zinc-blende ZnS, S antisite on the Zn site (SZn), q = -1, point group C1
functional: RPBE at r²SCAN's lattice
remark: may depend on the cell's size and k-points
d(S–S) at the defect: 2.119 Å